Simulation summary

The (001) surface of rock-salt HfN in Fm-3m (13.6 Å film) was studied in DFT (PBEsol), where its DOS near EF (about ±0.2 eV) equals 0.269 states/eV per atom.

the (0 0 1) monoclinic LaAsO3 surface in P2_1/m (12.1 Å thin film) was studied in DFT (PBE), where its specific surface energy equals 0.44 J m⁻².

A two-dimensional structure of monoclinic W2MoS6 in Cm (3-layer-thick film) was studied in PBE+D3(BJ), where its average nearest-neighbor distance equals 2.404 angstrom, its geometric thickness (center to center of the outermost atoms) equals 15.23 angstrom and its mean spacing of neighbouring layers equals 6.042 angstrom.

the (1 0 0) orthorhombic ordered Zr0.25Hf0.75O2 surface in Cmmm (6.8 Å thin film) was studied in DFT (PBEsol), where its specific surface energy equals 0.86 J m⁻².